According to RPBE, Ti_Nb in NbAl₃ (I4/mmm) (D022 structure) (remark: not checked against measurements) has a formation energy relative to that of Ti's most stable site (extreme Al-rich limit, where a native defect costs no energy) of 0.00 eV, a formation energy relative to that of Ti's most stable site (extreme Nb-rich limit, where a native defect costs no energy) of 0.89 eV and a formation energy relative to that of Ti's most stable site (chemical potentials midway between their two extremes) of 0.00 eV.
According to r2SCAN with semicore states, a Ga atom (bonded to 4 O at 1.83 to 1.90 Å) in amorphous Ga-Zn oxide (Ga:Zn = 1:5) (defect-free, quenched sample 1) (remark: such values missed their lab check; a learned potential made the glass) has a quadrupole coupling C_Q of ⁷¹Ga of 24.7 MHz.
At the ωB97M-V//ωB97X-D3(BJ) level, the gas-phase dissociation OsO2Cl2⁺ → OsO2Cl + Cl⁺ (remark: not checked against measurements) shows a dissociation energy at 0 K of 5.54 eV.
At the HSE06 on r2SCAN+rVV10 geometries level, substitutional Ta on the Li site at the 180° (112̄0) domain wall of LiNbO₃ (R3c) (the Y wall, charge +4, defect at (0.25, 0.25, 0.25) of the non-polar parent's rhombohedral cell, one defect per 82 Å² of wall) (remark: not checked against measurements; a well on the path isn't counted; uncorrected for its images' field, which can attract the wall) shows a barrier for the wall to step through the defect (easier direction) of 1.398 eV, a barrier for the wall to step through the defect (harder direction) of 1.401 eV, a highest overall climb for the wall to pass the defect (easier direction) of 1.444 eV and a highest overall climb for the wall to pass the defect (harder direction) of 1.518 eV.
At the rev-vdW-DF2 level, atomic boron overlayer on the iridium (211) surface (1.09 nm² cell) (remark: the surface itself rearranges) shows a work function (11.0 per nm²) of 5.56 eV, a mean Bader charge per adsorbate (11.0 per nm²) of 0.21 e, a work function (20.1 per nm²) of 5.34 eV and a mean Bader charge per adsorbate (20.1 per nm²) of 0.16 e.
According to r2SCAN+rVV10, the reaction SiMe2(tBu)(NMe2) → C8H20NSi* + H* (by C-H scission, with the H going to the surface's N; SiMe2(tBu)(NMe2) = (tert-butyl)(dimethylamino)dimethylsilane) on pristine TiN(100) (1.16 nm² cell) (remark: this method missed its lab check on barriers) has an activation barrier (from the adsorbed state) of 1.13 eV and a transition-state energy (relative to the separated reactants) of 0.03 eV.
According to r2SCAN+rVV10//rev-vdW-DF2, AlHF2 adsorbed on W(110) (remark: the same calculation in rev-vdW-DF2 missed its lab check) has an adsorption energy (negative if bound) of -2.92 eV and a formation energy (against Al(s), HF(g) and H2(g)) of -5.09 eV.
According to binary-encounter-Bethe (BEB) theory on Hartree-Fock orbitals with an ωB97M-V threshold, gaseous Y(MeCp)2 (name: bis(methylcyclopentadienyl)yttrium) (remark: not checked against measurements; Hartree-Fock's electronic state may differ from DFT's) has a total electron-impact ionization cross section at 50 eV of 30.7 Å², a total electron-impact ionization cross section at 70 eV of 31.8 Å², a total electron-impact ionization cross section at 100 eV of 30.5 Å², a total electron-impact ionization cross section at 200 eV of 23.8 Å², a total electron-impact ionization cross section at 500 eV of 13.8 Å² and a total electron-impact ionization cross section at 1000 eV of 8.35 Å².
According to PBEsol + defect scattering theory, Al on Cu's site in Cu3Al (Pmmn) (the 2b Cu site, with the a axis shorter than b) (remark: not checked against measurements) has a residual resistivity in the dilute limit (averaged over directions) of 2.39 μΩ cm per at.%.
According to PBEsol, Co substituting for Al at the coincidence interface of RuAl(110) with Ti-terminated TiN(111) (one solute atom per 1.64 nm², matched at 13:21 surface cells, rotated by 11.3°, TiN strained by 1.7% and -1.2%) (remark: the same calculation in r2SCAN missed its lab check; an idealized interface, with no sites tried inside the TiN; the conductor would break within itself first) has a Rice-Wang change in the work of separation per solute atom (negative if embrittling) (solute on the TiN fracture surface) of 2.55 eV.
At the HSE06 level, V_Zn in wurtzite ZnO (net spin 2 μB at charge 0 and 1 μB at charge -1) shows a mass-weighted displacement ΔQ between the charge states (0/-1) of 2.44 amu^½ Å and a largest displacement of an atom between the charge states (0/-1) of 0.15 Å.
At the HSE06 on r2SCAN geometries level, an O atom (bonded to 3 In and 1 Zn; 2.90 Å from the defect) at an O vacancy holding one H (charge +1; as H on metal; the missing O was bonded to 3 In and 1 Ga; nearest metals In at 1.9 Å, In at 2.5 Å, In at 2.6 Å, Ga at 2.7 Å and Zn at 3.0 Å) in amorphous multicomponent oxide with In, Ga and Zn cations in a mole ratio of 1:2:1 (remark: such values missed their lab check; a learned potential made the glass; includes a lasting rearrangement of the glass) shows a quadrupole coupling C_Q of ¹⁷O of 2.87 MHz.
At the HSE06 on r2SCAN geometries level, an In atom (bonded to 5 O at 2.01 to 2.27 Å) in indium zinc oxide (amorphous, 2 In per 1 Zn) (defect-free, quenched sample 1) (remark: such values missed their lab check, which had only other elements; a learned potential made the glass) shows a quadrupole coupling C_Q of ¹¹⁵In of -276 MHz.
According to r2SCAN+rVV10, the Al(111) surface carrying 3.6 adsorbed iodine atoms per nm², with no termination before adsorption (0.83 nm² cell) (remark: this method missed its lab check on level shifts) has a work function of 4.64 eV and a change in work function from the unmodified surface of 0.45 eV.
At the CCSD(T)//ωB97X-D3(BJ) level, the abstraction reaction SnCl₂ + H → SnCl + HCl in the gas phase (remark: the same calculation in ωB97M-V missed its lab check on activation energies; its basis overbinds saddles with such heavy atoms, so the barrier is probably too low) shows an activation enthalpy at 298 K (from separated reactants, doublet path) of -8.2 kJ/mol.
At the RPBE on r2SCAN+rVV10 geometries level, the bare Pt(111) slab shows a work function of 5.5 eV.
According to optB88-vdW//rev-vdW-DF2, CHC/Ru(101̄5) (1.35 nm² cell) (remark: at best metastable in rev-vdW-DF2; a forced packing, past saturation) has a mean formation energy per adsorbate (11.8 per nm², against CH4(g) and H2(g)) of 2.77 eV.
At the r2SCAN level, a Ga atom (bonded to 4 O; 3.52 Å from the defect) at an O vacancy (charge 0; the missing O was bonded to 1 Ga and 2 Zn; nearest metals Zn at 1.8 Å, Zn at 2.4 Å, Ga at 3.5 Å, Zn at 3.6 Å and Zn at 3.6 Å) in InGaZnO₄ (amorphous) (remark: such values missed their lab check; a learned potential made the glass; it may ionize in a larger cell; includes a lasting rearrangement of the glass) shows a quadrupole coupling C_Q of ⁷¹Ga of 8.2 MHz and a field-gradient asymmetry η of 0.67.
According to HSE06 on r2SCAN geometries, germanium (space group Fd-3m) substitutionally doped with arsenic to 6.8×10²⁰ atoms/cm³ (1.56 atomic percent) (periodic array of neutral dopants, at the undoped r2SCAN lattice, no spin-orbit coupling, conduction band edge taken at L) (remark: not checked against measurements) has a shift on doping of the lowest level into which the conduction band edge splits of -0.383 eV, a spectral weight of the lowest level into which the conduction band edge splits of 15 %, a shift on doping of the second-lowest level into which the conduction band edge splits of -0.059 eV and a spectral weight of the second-lowest level into which the conduction band edge splits of 83 %.
According to r2SCAN with semicore states, an O atom (bonded to 2 In and 2 Zn at 1.96 to 2.17 Å) in amorphous multicomponent oxide with In, Ga and Zn cations in a mole ratio of 2:1:2 (defect-free, quenched sample 1) (remark: such values missed their lab check; a learned potential made the glass) has a quadrupole coupling C_Q of ¹⁷O of 1.90 MHz.
According to r2SCAN+rVV10, the reaction Ru(tmm)(CO)3 → Ru(tmm)(CO)2* + CO* (Ru(tmm)(CO)3 = tricarbonyl(trimethylenemethane)ruthenium) at a full inhibitor layer of acetic acid (bound by AcOH → C2H3O* + O* + ½ H2; 3.9 per nm²) on Mo(110) (clean surface) (1.54 nm² cell) (remark: not checked against measurements) has a reaction energy (from the separated reactants to the adsorbed products) of -0.65 eV.
At the DLPNO-CCSD(T)/CBS//B3LYP-D4 plus ωB97M-V/SMD solvation level, the aqueous cleavage of the Si-N bond of Si(NH2)F2-NH2 (a cluster model of silicon nitride) by F⁻ (3 further explicit waters, etchant at 1 mol/L, associative path) (remark: this method missed its lab check) shows a Gibbs energy of the reactant complex relative to the separated reactants (25 °C) of 45.1 kJ/mol, a Gibbs energy of the first transition state relative to the separated reactants (Si-O forms, 25 °C) of 46.8 kJ/mol, a Gibbs energy of the first intermediate relative to the separated reactants (adduct, 25 °C) of 41.7 kJ/mol, a Gibbs energy of the second transition state relative to the separated reactants (2 H transfers, 25 °C) of 61.5 kJ/mol, a Gibbs energy of the second intermediate relative to the separated reactants (adduct, 25 °C) of 33.2 kJ/mol and a Gibbs energy of the third intermediate relative to the separated reactants (adduct, 25 °C) of -7.6 kJ/mol.
According to HSE06, Nᵢ in tetragonal TiBaO₃ (P4mm) (with the pure elements as reservoirs) (remark: the perfect host is probably unstable at 0 K; a lower state may be missing; not checked against measurements) has a formation energy with Fermi level in mid gap of 4.22 eV, a most stable charge with Fermi level in mid gap of 2 e, a formation energy with Fermi level at valence band top (charge +3) of -0.45 eV, a formation energy with Fermi level at valence band top (charge +2) of 0.85 eV, a formation energy with Fermi level at valence band top (charge 0) of 4.67 eV and a formation energy with Fermi level at valence band top (charge -1) of 7.08 eV.
At the HSE06 at r2SCAN's lattice level, Zn on In's site next to interstitial H in bixbyite In2O3 (Ia-3) (charge 0, C1 symmetry, local vibrational mode: the 2nd highest of 3, a bend or wag of H across its bond to O) shows a harmonic wavenumber of 1144 cm-1.